Simulation summary

SCAN gives Cd3Al [P4/mmm] a density of states within about 0.2 eV of the Fermi level of 0.310 states/eV per atom.
r2SCAN meta-GGA predicts that ordered Hf0.75Ti0.25N [Pm-3m] (+1.2% [111] uniaxial strain) has a density of states within about 0.2 eV of the Fermi level of 0.357 states/eV per atom.
r2SCAN+rVV10 predicts that VSnSe2S2 [P3m1] (-4.5% [1-100] uniaxial strain) has a density of states within about 0.2 eV of the Fermi level of 0.213 states/eV per atom, a spin polarisation near the Fermi level of 58.27 % and a largest spin moment on one atom of 1.394 μB.
DFT (PBEsol) gives Co6PtNi [P-6m2] (+1.6% uniaxial strain along [0001]) a density of states within about 0.2 eV of the Fermi level of 0.706 states/eV per atom, a spin polarisation near the Fermi level of -54.69 %, a largest spin moment on one atom of 1.693 μB, an energy relative to the unstrained cell of 3.214 meV/atom and a uniaxial stress, positive in tension of 5.929 GPa.